DFT results

Formula  Theory  Remark  Static dielectric constant
NbWTeO<sub>x</sub> glass (Nb:W:Te = 39:5:56)  r2SCAN  a learned potential made the glass  23.4